Sc₄SbP₃ (space group Pm3̄m, No. 221)
functional: PET-OMAD-S (machine-learned potential)
volume: 19.8 Å³ per atom

zinc-blende BeSe, under an applied pressure of 20 GPa
functional: PBEsol
lattice constant a: 4.835 Å
density: 5.171 g/cm³
mean distance to the nearest neighbour: 2.094 Å
shortest distance from Se to its first shell of neighbours: 2.094 Å
longest distance from Se to its first shell of neighbours: 2.094 Å
change in volume: -16.25 %
lab value: BeSe (sphalerite, F-43m) at ambient pressure: density = 4.315 g/cm³; BeSe (zincblende, F-43m) at ambient pressure: a = 5.11 Å

PbSe₂ (space group P4₂/mnm, No. 136)
functional: LAK
density of states within about 0.2 eV of the Fermi level: 0.460 states/eV per atom

Ti3NbH8 (space group Pm-3m)
functional: PBEsol
volume: 7.2 Å³ per atom